Simulation summary

With r²SCAN+rVV10, we obtain for the removal of one surface atom as CO2(g) on H-terminated 4H-SiC(000-1) (one H per top C atom) after adsorption of 24.4 O per nm² (0.98 nm² cell) (remark: not checked against measurements; a rebuilt layer, which a real surface needn't reach; an upper bound; on the hexagonally stacked one of this polytype's two terraces) a removal energy (at the easiest site found, with any ligands taken from the surface) of 5.25 eV.
With detailed balance with unit sticking on r²SCAN+rVV10//rev-vdW-DF2, we obtain for adsorbed CH3CHNCH3 on the Al/Cu-terminated (001) facet of the η2 phase of CuAl (lattice parameters a > c > b) (remark: the same calculation in rev-vdW-DF2 missed its lab check on binding energies) a log10 of the desorption rate constant in s⁻¹ (200 °C) of -0.1, a log10 of the desorption rate constant in s⁻¹ (300 °C) of 3.1 and a log10 of the desorption rate constant in s⁻¹ (400 °C) of 5.3.